Calculated properties

Crystal, Case, Functional, Remark, Gibbs energy of the product complex relative to the separated reactants (25 °C) [kJ/mol]
cleavage of the Si–Ge bond by HF in water for the SiF3-GeH3 cluster model of SiGe, "associative attack at 1 molar etchant, with 3 more water molecules included explicitly", DLPNO-CCSD(T)/CBS//B3LYP-D4 plus ωB97M-V/SMD solvation, this method missed its lab check, -85.7
"aqueous Zr(OH)3-OZr(OH)3 + HF + H3O⁺ reaction (Zr–O cleavage, ZrO2 cluster model)", "extra explicit H2O: 3, etchant: 1 mol/L, preassociated, pathway: metal binds incoming ligand first", LC-ωPBE-D3(BJ)/SMD//B3LYP-D4, "this method missed its lab check; includes the metal's uptake of water; the metal may hold too few waters; forms with a further bridge, which can be much lower, were left out", -159.6
cleavage of the Al–As bond by H3PO4 in water for the AlCl2(H2O)-AsH2 cluster model of AlAs, "3 additional explicit water molecules, 1 M etchant, pathway in which the metal first binds the incoming group", ωB97M-V/SMD//B3LYP-D4, this method missed its lab check; includes the metal's uptake of water; the metal may hold too few waters, -115.1
the aqueous cleavage of the In-As bond of InCl2(H2O)-AsH2 (a cluster model of InAs) by HCl, "3 further explicit waters, etchant at 1 mol/L, its parts already together, a path on which the metal first binds the new group", ωB97M-V/SMD//B3LYP-D4, this method missed its lab check; includes the metal's uptake of water; the metal may hold too few waters, -19.5
H3O⁺-promoted hydrolysis of the Si–N bond of the Si3N4 model cluster Si(NH2)3-NH2 in water, "associative attack at 1 molar etchant, with 2 more water molecules included explicitly", r²SCAN-D4/SMD//B3LYP-D4, this method missed its lab check, -159.6
aqueous cleavage of the Si-O bond of Si(OSiH3)2(O⁻)-OSiH3 (a cluster model of SiO2 in an alkali) by water (helped by H3PO4), "associative attack at 1 molar etchant, with 3 more water molecules included explicitly", ωB97M-V/C-PCM//B3LYP-D4, this method missed its lab check, -47.0
the aqueous oxidation of the Si-Ge bond of SiH(OH)2-GeH3 (a cluster model of SiGe) by H2O2 with HCl, "3 further explicit waters, etchant at 1 mol/L, its parts already together, multistep oxidation", ωB97M-V/C-PCM//B3LYP-D4, this method missed its lab check, -468.4
the aqueous cleavage of the Ge-O bond of Ge(OH)3-OGe(OH)3 (a cluster model of GeO2) by H3PO4, "3 further explicit waters, etchant at 1 mol/L, associative path", LC-ωPBE-D3(BJ)/SMD//B3LYP-D4, this method missed its lab check, 11.3
the aqueous cleavage of the Ge-O bond of Ge(OH)-OGeOH (a cluster model of GeO) by OH⁻, "3 further explicit waters, etchant at 1 mol/L, associative path", ωB97M-V/C-PCM//B3LYP-D4, this method missed its lab check, -55.4
Si-Si bond-breaking attack of OH⁻(aq) on the Si(SiH3)(OH)2-SiH3 cluster model of silicon, "no explicit water beyond the model, etchant concentration 1 mol·L⁻¹, associative mechanism", LC-ωPBE-D3(BJ)/SMD//B3LYP-D4, "this method missed its lab check; with so few waters the separated reactants lie too high, so the etchant seems too reactive", -141.1
cleavage of the Ta–O bond by H3PO4 in water for the TaO(OH)2-OTaO(OH)2 cluster model of Ta2O5, "no additional explicit waters, 1 M etchant, path with the incoming group binding the metal first", ωB97M-V/C-PCM//B3LYP-D4, "this method missed its lab check; includes the metal's uptake of water; the metal may hold too few waters; forms with a further bridge, which can be much lower, were left out", -3.4
the aqueous oxidation of the Si-P bond of Si(OH)3-PH2 (a cluster model of phosphorus-doped silicon) by HO2⁻, "3 further explicit waters, etchant at 1 mol/L, multistep oxidation", DLPNO-CCSD(T)/CBS//B3LYP-D4 plus ωB97M-V/SMD solvation, this method missed its lab check, -430.0
Sn-O bond-breaking reaction in wet etching of Sn silicate by aqueous HCl (cluster model SnF3-OSi(OH)3), "extra explicit H2O: 3, etchant: 1 mol/L, preassociated, pathway: metal binds incoming ligand first", LC-ωPBE-D3(BJ)/SMD//B3LYP-D4, "this method missed its lab check; includes the metal's uptake of water; the metal may hold too few waters; forms with a further bridge, which can be much lower, were left out", -130.0
Sn-O bond scission in SnF3-OSi(OH)3 (Sn silicate cluster model) by H2O2 in water without O-O bond cleavage, "3 additional explicit water molecules, 1 M etchant, pathway in which the metal first binds the incoming group", LC-ωPBE-D3(BJ)/SMD//B3LYP-D4, "this method missed its lab check; includes the metal's uptake of water; the metal may hold too few waters; forms with a further bridge, which can be much lower, were left out", -89.7
Si-O bond cleavage of cluster Si(C2H5)(OH)2-OSiH3 (modelling a low-k film or a silane monolayer) by aqueous H3PO4, "associative attack at 1 molar etchant, with 3 more water molecules included explicitly", r²SCAN-D4/SMD//B3LYP-D4, this method missed its lab check, 20.7
the aqueous cleavage of the Ga-O bond of Ga(OH)2(H2O)-OGa(OH)2(H2O) (a cluster model of Ga2O3) by acetic acid, "3 further explicit waters, etchant at 1 mol/L, a path on which the metal first binds the new group", PBE0-D3(BJ)/SMD//B3LYP-D4, "this method missed its lab check; includes the metal's uptake of water; the metal may hold too few waters; forms with a further bridge, which can be much lower, were left out", -14.4
"the aqueous cleavage of the Si-Si bond of SiHF-Si on an edge of a ten-atom cage cut from silicon and capped with H, as on a (100) face (a cluster model of silicon) by water (helped by H3PO4)", "3 further explicit waters, etchant at 1 mol/L, associative path", ωB97M-V/SMD//B3LYP-D4, this method missed its lab check, -53.1
cleavage of the Ge–O bond by HF in water for the Ge(OH)-OGeOH cluster model of GeO, "associative attack at 1 molar etchant, with 3 more water molecules included explicitly", PBE0-D3(BJ)/SMD//B3LYP-D4, this method missed its lab check, -23.4
aqueous-phase reaction of OH⁻ and N(CH3)4⁺ with the silicon cluster model Si(SiH3)3-SiH3 that breaks the Si–Si bond, "3 additional explicit water molecules, 1 M preassociated etchant, associative pathway", ωB97M-V/SMD//B3LYP-D4, this method missed its lab check, -52.7
bond-breaking attack by two HF on the Si–C bond of the low-k SiOCH model cluster Si(OH)2F–CH3 in water, "3 additional explicit water molecules, 1 M preassociated etchant, associative pathway", ωB97M-V/SMD//B3LYP-D4, this method missed its lab check, -86.7
cleavage of the Si–O bond by H3PO4 in water for the Si(OH)3-OSi(OSiH3)3 cluster model of SiO2, "associative attack at 1 molar etchant, with 3 more water molecules included explicitly", LC-ωPBE-D3(BJ)/SMD//B3LYP-D4, this method missed its lab check, 32.9
cleavage of the Si–N bond in the cluster model Si(OSiH3)3–NHSiH3 of silicon oxynitride by HF2⁻ and NH4⁺ in water, "3 additional explicit water molecules, 1 M preassociated etchant, associative pathway", PBE0-D3(BJ)/SMD//B3LYP-D4, this method missed its lab check, -15.3